DFT results

| crystal | space group | system | method | DOS within ~0.4 eV of E_F [states/eV per atom] |
|---|---|---|---|---|
| HfTi3Co2Au2 | Cm | at 15 GPa | MS2 | 0.778 |